{"compound": "Pca2₁ Hf0.5Zr0.5O2 with 18.8% Lu on cation sites, compensated by vacancies on 4.69% of O sites", "system": "stress-free, one quasi-random Hf13Zr13Lu6O61 cell, single domain, axis 1 the long one and 3 along the polarization as counted from fluorite", "method": "LDA", "remark": "not checked against measurements; the polar phase is strongly distorted", "elastic stiffness constant C11 [GPa]": 360, "elastic stiffness constant C22 [GPa]": 398, "elastic stiffness constant C33 [GPa]": 397, "elastic stiffness constant C23 [GPa]": 143, "elastic stiffness constant C13 [GPa]": 130, "elastic stiffness constant C12 [GPa]": 148}
{"compound": "Y,Nb-codoped polar orthorhombic ZrO2 (Pca2₁) with 6.25% Y and 6.25% Nb on the cation sites", "system": "stress-free, one quasi-random Zr28Y2Nb2O64 cell, single domain, axis 1 the long one and 3 along the polarization as counted from fluorite", "method": "PBEsol", "remark": "not checked against measurements", "elastic stiffness constant C11 [GPa]": 349, "elastic stiffness constant C22 [GPa]": 367, "elastic stiffness constant C33 [GPa]": 354, "elastic stiffness constant C23 [GPa]": 123, "elastic stiffness constant C13 [GPa]": 108, "elastic stiffness constant C12 [GPa]": 139}